First-principles data

According to r2SCAN+D4, TiSeCl (space group Pnma, no. 62) has a formation energy from the elements of -1.61 eV/atom.
At the r²SCAN level, Cu3Y (space group Cmcm, no. 63) shows a formation energy from the elements of -0.20 eV/atom.
At the r²SCAN level, Y4GeSe3 (space group I4/mmm, no. 139) shows a formation energy from the elements of -1.88 eV/atom.
Measurements on ZnAg2GeS4 (phase not stated) find a formation enthalpy of -449.2 kJ/mol (298 K). According to r²SCAN, kesterite-type ZnAg2GeS4 has a formation energy from the elements of -0.48 eV/atom.
At the r²SCAN level, Ti2GeC MAX phase (space group P63/mmc, no. 194) shows a formation energy from the elements of -0.89 eV/atom.
According to HSE, NaInW2O8 (sodium indium tungstate) (space group P2/c, no. 13) has a formation energy from the elements of -2.06 eV/atom.
According to r2SCAN+rVV10, In3MgSc4 (space group I4/mmm, no. 139) (spin-restricted) has a formation energy from the elements of -0.45 eV/atom.
At the r²SCAN level, CaSr2SbO6 (space group P21/c, no. 14) shows a formation energy from the elements of -2.53 eV/atom.
According to r2SCAN+rVV10, HgAg2Cl5 (space group C2/c, no. 15) has a formation energy from the elements of -0.66 eV/atom.
At the r²SCAN level, SnPdRh (space group Pnma, no. 62) shows a formation energy from the elements of -0.46 eV/atom.
According to r²SCAN, SnAu4Ag5 (space group P-1, no. 2) has a formation energy from the elements of -0.05 eV/atom.
At the r2SCAN+rVV10 level, Sn2Mg4Sr (space group P42/mnm, no. 136) shows a formation energy from the elements of -0.39 eV/atom.
At the r2SCAN+rVV10 level, Rh2NiSe4 (space group C2/m, no. 12) shows a formation energy from the elements of -0.44 eV/atom.
At the r²SCAN level, Ti8C3N4 (space group R-3m, no. 166) shows a formation energy from the elements of -1.50 eV/atom.
Experiment gives Zn(N3)2 (phase not stated) a formation enthalpy of 52 kcal/mol (298.15 K). At the HSE06+D3 level, Zn(N3)2 (zinc azide) (space group P21/c, no. 14) shows a formation energy from the elements of 0.44 eV/atom.
According to r²SCAN, Ga4Co2Mn (space group P4/mmm, no. 123) has a formation energy from the elements of -0.19 eV/atom.